Task: estimate the r²SCAN+rVV10 result for perovskite (SrTiO$_{3}$)_4 containing 1 substitutional Zr at Ti positions (stress-free, space group P1, pseudocubic axes a ≤ b ≤ c) (remark: not checked against measurements; its symmetry isn't settled).
Answer: lattice parameter a 3.929 Å, cell length b 3.930 Å, c lattice parameter 4.000 Å, formula-unit volume 61.77 Å^3, average bond angle at anions shared by neighboring octahedra 168.2 deg and maximum deviation of the cell angles from 90° 0.1 deg

Task: estimate the HSE06 result for the polar o-phase of ZrO$_{2}$ (Pca2₁) (under no external stress).
Answer: lattice parameter a 5.268 Å, b-axis length 5.057 Å and c-axis lattice constant 5.083 Å